Simulation summary

formula	method	remark	standard deviation of the lowest single-hop N2 migration barrier over void-adjacent sites in charge state 0 [eV]
an interstitial N2 molecule in amorphous In-Ga-Zn oxide (In:Ga:Zn = 4:1:1)	r²SCAN	a learned potential made the glass; not checked against measurements; a lower hop is often missed; one hop doesn't show how mobile it is	0.71